First-principles data

At the RPBE level, an ordered alloy with Mg substituting for 1 of 8 In atoms in InP (#216) (In7MgP8 (F-43m), uncharged cell) shows an average lattice constant a (per host unit cell) of 6.000 Å.